DFT results

1. SrSnTe2 (Cm): MN15-L harmonic mean of the directional hole effective masses 0.186 m_e
2. MgCdHg2S4 (I-42m): GLLB-SC harmonic mean of the directional hole effective masses 0.395 m_e
3. Al2NP (P-4m2, No. 115): vdW-DF3-opt2 (remark: doubtful) harmonic mean of the directional hole effective masses 0.488 m_e
4. ZnAlAsSe (R3m): DFT (PBEsol) harmonic mean of the directional hole effective masses 0.236 m_e, VRH shear modulus G 34.23 GPa, VRH Young's modulus 87.92 GPa, C11 120.5 GPa, C12 44.96 GPa
5. Ag2CdO4 (I41/a, No. 88): DFT (PBEsol) (remark: doubtful) harmonic mean of the directional hole effective masses 2.815 m_e
6. La4Si3GeO14 (Pm, No. 6): r²SCAN+rVV10 harmonic mean of the directional hole effective masses 1.994 m_e
7. ZnBeSi2As4 (I-4, No. 82): DFT (r2SCAN) harmonic mean of the directional hole effective masses 0.223 m_e
8. BaAg2SiSeS3 (Cm, No. 8): DFT (PBEsol) harmonic mean of the directional hole effective masses 0.455 m_e, ω_max(Γ) of the simulation cell 507.7 cm⁻¹, alloy formation enthalpy from the I-42m parent compounds BaAg2SiSe4 and BaAg2SiS4 4.042 meV per atom
9. LiMg2GaS4 (I-42m, No. 121): DFT (PBEsol) harmonic mean of the directional hole effective masses 0.702 m_e, VRH shear modulus G 19.20 GPa, VRH Young's modulus 51.20 GPa, C11 66.81 GPa, C12 39.69 GPa
10. GaAlNP (Cc, No. 9): mBJ (remark: doubtful) harmonic mean of the directional hole effective masses 0.582 m_e
11. Na6OPo2 (P-3m1, No. 164): MS-B86bl harmonic mean of the directional hole effective masses 0.955 m_e
12. La5YO9 (P3m1, No. 156): TASK (remark: doubtful) harmonic mean of the directional hole effective masses 4.307 m_e
13. Sc2GaAlN4 (I-4): AM05 harmonic mean of the directional hole effective masses 2.696 m_e
14. cubic perovskite CsHgF3, (111) biaxial strain, ε = -1.2%: DFT (r2SCAN) (remark: doubtful) harmonic mean of the directional hole effective masses 0.865 m_e
15. KLi2Bi (Pmmn, No. 59): PBEsol+D3 harmonic mean of the directional hole effective masses 0.163 m_e
16. Cu2ZnCl4 (I-42m, No. 121): optB88-vdW harmonic mean of the directional hole effective masses 1.759 m_e